Q: What does DFT (r2SCAN) give for Ta2Mn2IrRh3 (space group Fmmm, orthorhombic) (remark: doubtful: it relaxed to a cell whose proportions differ from the given one's by over 8%)?
A: The ΔH_f is -0.56 eV per atom.

Q: What does DFT-LDA give for CdMoN2 (space group P63/mmc)?
A: The ΔH_f is -0.38 eV per atom.

Task: estimate the DFT (r2SCAN) result for Cd4Zn3S5Te2 (space group R3m, rhombohedral) ((0001) in-plane biaxial strain of -1%).
Answer: unit-cell parameter a 4.078 angstrom, length of lattice vector c 72.83 angstrom, density 5.040 g/cm^3, mean nearest-neighbour (NN) spacing 2.478 angstrom, shortest Cd–neighbor distance in the first coordination shell 2.502 angstrom and maximum first-shell Cd–neighbour separation r_max 2.797 angstrom

Task: estimate the PBEsol+SOC result for Co4CuAgAl2 (space group Cmmm) (+3% biaxial strain in the (001) plane).
Answer: magnetization M 0.58 μB/atom

Q: What does r2SCAN+D3(BJ) give for PSeCl (space group P3m1, trigonal)?
A: The electron effective mass m* is 0.34 m_e.

Task: estimate the SevenNet-0+D3(BJ) (machine-learned potential) result for BaMgPO4F (space group C2/c, monoclinic).
Answer: G_VRH 28.04 GPa, Young's modulus (Voigt–Reuss–Hill average) 76.05 GPa, Hill-averaged Poisson ratio 0.356, polycrystalline longitudinal elastic wave velocity v_l 5.441 km s⁻¹, v_t (polycrystal) 2.572 km s⁻¹ and Debye temperature Θ_D from the average sound velocity 361.9 K

Task: estimate the DFT (PBEsol) result for MgSc2CSn (space group P4/mmm).
Answer: volume per atom 17.7 A^3/atom

Task: estimate the PET-OMAD-S (machine-learned potential) result for AgSnF6 (space group P-1, triclinic) ((001) in-plane biaxial strain of +1.5%).
Answer: frequency of the lowest Γ-point optical mode (negative values denote imaginary frequencies) 73.19 cm-1

Task: estimate the hybrid DFT (HSE06) result for Sr2Ca2Bi2S (space group I4/mmm, tetragonal) (uniaxially strained by -3% along [001]).
Answer: calculated lowest direct bandgap 1.101 eV, energy relative to the unstrained structure 8.371 meV/atom and uniaxial stress σ (positive in tension) -2.725 GPa

Q: What does rVV10 give for La10CuAu (space group I4/mmm) (remark: doubtful: it includes the strain energy of another functional's geometry)?
A: The ΔH_f is -0.15 eV per atom.

Task: estimate the DFT (r2SCAN) result for AuAg2 (space group Immm).
Answer: v_t (polycrystal) 1.510 km s⁻¹ and Debye temperature Θ_D from the average sound velocity 196.1 K

Task: estimate the DFT (PBEsol) result for Cu3Sn2S2 (space group R-3m) (on the lattice of Pd3Sn2S2) (remark: doubtful).
Answer: density of states N(E) averaged over approximately E_F ± 0.2 eV 0.470 states/eV per atom

Q: What does PET-MAD-S 1.6 (machine-learned potential) give for Pt4Sb (space group I4/m, tetragonal)?
A: The volume per atom is 16.4 A^3/atom.

Task: estimate the hybrid DFT (HSE06) result for Cs2Te5 (space group C2/m, monoclinic).
Answer: calculated band gap 1.16 eV

Task: estimate the WC result for Sc3SiO (space group Pm-3m, cubic).
Answer: volume per atom 15.7 A^3/atom

Task: estimate the MACE-MPA-0 (machine-learned potential) result for Pd3Au (space group Pmm2, orthorhombic).
Answer: volume per atom 16.3 A^3/atom

Q: What does HISS give for CuAl (space group Pm-3m, cubic) ((001) in-plane biaxial strain of +0.8%)?
A: The density of states N(E) averaged over approximately E_F ± 0.2 eV is 0.274 states/eV per atom, the ⟨v_F⟩ is 9.114 10⁵ m/s and the average in-plane stress (tensile positive) is 0.559 GPa.

Task: estimate the DFT (PBEsol) result for YCdInO4 (space group R3m).
Answer: density 6.026 g/cm^3, mean nearest-neighbour (NN) spacing 2.181 angstrom, unit-cell parameter a 3.596 angstrom, length of lattice vector c 28.07 angstrom and ⟨d_NN⟩ (Y site, 5-fold coordination) 2.151 angstrom

Task: estimate the DFT (r2SCAN) result for RhPtNi2Cu4 (space group Fmm2, orthorhombic).
Answer: magnetization M 0.29 μB/atom

Task: estimate the DFT-LDA result for CdGeO3 ilmenite (space group R-3).
Answer: mean electronic dielectric constant ε_∞ 4.628, direction-averaged n(0) 2.151 and optical anisotropy Δn (n_e − n_o) 0.029

Task: estimate the MACE-MPA-0 (machine-learned potential) result for Sc2CaSnO6 (space group R3) (remark: without LO-TO splitting).
Answer: highest phonon wavenumber at q = 0 (without LO–TO splitting) 620 cm-1

Task: estimate the hybrid DFT (HSE06) result for CsLiAg2Te2 (space group P-3m1).
Answer: calculated band gap 1.48 eV

Q: What does DFT (r2SCAN) give for CsRb3TlBr5 (space group P1, triclinic)?
A: The v_t (polycrystal) is 1.270 km s⁻¹ and the Debye temperature Θ_D from the average sound velocity is 121.5 K.

Task: estimate the DFT (r2SCAN) result for SrSnO3 (space group Imma, orthorhombic).
Answer: unit-cell parameter a 5.717 angstrom, lattice constant b 8.050 angstrom, length of lattice vector c 5.763 angstrom, density 6.368 g/cm^3, mean nearest-neighbour (NN) spacing 2.145 angstrom and shortest Sr–neighbor distance in the first coordination shell 2.501 angstrom
Experimentally, SrSnO3 (orthorhombic, Pnma) has a density of 6.56 g/cm³ (powder, X-ray density).

Q: What does hybrid DFT (HSE06) give for MgSe2 (space group R-3m, rhombohedral) ((0001) in-plane biaxial strain of +2.4%)?
A: The frequency of the lowest Γ-point optical mode (negative values denote imaginary frequencies) is 93.20 cm-1.

Task: estimate the DFT (r2SCAN) result for Zr2PdNi3Al2 (space group P3m1, trigonal).
Answer: volume per atom 15.1 A^3/atom

Q: What does DFT (r2SCAN) give for RuCuAl2 (space group R3m, rhombohedral)?
A: The density is 6.591 g/cm^3, the mean nearest-neighbour (NN) spacing is 2.548 angstrom, the unit-cell parameter a is 2.825 angstrom, the length of lattice vector c is 23.90 angstrom and the ⟨d_NN⟩ (Ru site, 12-fold coordination) is 2.681 angstrom.

Q: What does r2SCAN+SOC give for Ca2HfZrSbP3 (space group Pm, monoclinic) ((001) in-plane biaxial strain of +1%)?
A: The calculated band gap is 0.00 eV.

Task: estimate the DFT (PBEsol) result for Ti3Rh2Pd (space group P4/mmm, tetragonal).
Answer: ΔH_f -0.68 eV per atom

Q: What does DFT (PBEsol) give for Sc2MgO4 (space group R3m, rhombohedral)?
A: The hole effective mass (harmonic mean over directions) is 1.014 m_e, the G_VRH is 60.48 GPa, the Young's modulus (Voigt–Reuss–Hill average) is 160.0 GPa, the elastic stiffness constant C11 is 258.4 GPa and the elastic stiffness constant C12 is 156.2 GPa.

Task: estimate the DD-r2SCANH result for FrCsTiCl6 (space group F-43m).
Answer: calculated band gap 5.37 eV

Task: estimate the SOGGA result for Cs2CdCl2Br2 (space group I4/mmm, tetragonal).
Answer: elastic stiffness constant C33 31.44 GPa, elastic stiffness constant C44 3.08 GPa, Hill-averaged Poisson ratio 0.330, polycrystalline longitudinal elastic wave velocity v_l 2.563 km s⁻¹, v_t (polycrystal) 1.291 km s⁻¹ and Debye temperature Θ_D from the average sound velocity 132.6 K